First-principles data

crystal & case & theory & remark & energy of the singlet relative to the triplet [kJ/mol] \\
\hline
gaseous Ni(EtCp)(SiH3) & - & PBE0-D3(BJ)//ωB97X-D3(BJ) & the singlet is spin-contaminated, so the true gap may be twice this & 35.2 \\
gaseous Rh(CH3S)Cl2 & - & r2SCAN-D4//ωB97X-D3(BJ) & the singlet is spin-contaminated, so the true gap may be twice this & 17.8 \\
gaseous Mo(OOH)I3 & - & PW6B95-D3(BJ)//ωB97X-D3(BJ) & the singlet is spin-contaminated, so the true gap may be twice this & 29.7 \\
gaseous Mo(NH2NH)CpCl2 & - & PW6B95-D3(BJ)//ωB97X-D3(BJ) & - & 16.1 \\
gaseous Ni((CH3)3CNH)(acac) & acac: acetylacetonate & ωB97M-V//ωB97X-D3(BJ) & the singlet is spin-contaminated, so the true gap may be twice this & 30.8 \\